Computed values

SnSeTe, 2D slab by DFT-PBEsol → work function φ 5.27 eV
Pd5AlI2, 2D slab, -1.5% uniaxial strain in its plane, at right angles to a shortest lattice vector by DFT-PBE → work function φ 4.31 eV
HgGeSe3, sheet by DFT (LDA) (remark: doubtful) → work function φ 6.05 eV
Cu2Sb2Se5, 2D slab, +2% biaxial strain in its plane by DFT-PBE → work function φ 5.09 eV
CrAsSe4, 2D slab, +1.5% biaxial strain in its plane by DFT (LDA) → work function φ 5.76 eV
Ta4MoS10, 2D slab, +1.6% biaxial strain in its plane by DFT (LDA) → work function φ 6.22 eV
Ge3S2Te3Se, 2D slab by PW91 (remark: doubtful) → work function φ 5.08 eV
HfVS4, 2D slab by DFT-PBE (remark: doubtful) → work function φ 5.66 eV